{"compound": "Ti5V3O16", "space_group": "P1", "method": "HSE12s", "calculated VBM–CBM gap [eV]": 3.12}
{"compound": "Ga6Te4SeS", "space_group": "Cm", "system": "sheet, 1-layer", "method": "MACE-MPA-0+D3(BJ) (machine-learned potential)", "ΔH_f [eV atom⁻¹]": -0.32}
{"compound": "Ca2Sn2AsP", "system": "(110) film, about 12 Å thick", "method": "PBEsol", "electronic density of states near the Fermi level (within about 0.2 eV) [states/eV per atom]": 0.283}
{"compound": "KNOF2 (100)", "space_group": "Pnma", "system": "6.9 Å slab", "method": "r2SCAN", "surface energy per unit area [J m-2]": 0.22}